Simulation summary

ωB97X-D3(BJ) run on gaseous NiCl2(tmeda)⁺, quartet, cation of: dichloro(tetramethylethylenediamine)nickel (remark: a ground state's spin is unsure) finished: Ni-Cl distance (center to ligand) = 2.092 Å, Ni-N distance (center to ligand) = 2.041 Å, Cl-Ni-Cl angle = 117 degrees, Cl-Ni-N angle = 112 degrees, N-Ni-N angle = 89 degrees
ωB97X-D3(BJ) run on gas-phase ligand exchange NiCl2 + SiH3N(CH3)2 → Ni(N(CH3)2)Cl + SiH3Cl finished: Ni-Cl distance (reacting bond in the first reactant) = 2.07 Å, Ni-Cl Mayer bond order (reacting bond in the first reactant) = 1.15, Hirshfeld charge on the Ni in the first reactant = 0.41 e, Si-N distance (reacting bond in the second reactant) = 1.72 Å, Si-N Mayer bond order (reacting bond in the second reactant) = 1.11, Hirshfeld charge on the Si in the second reactant = 0.34 e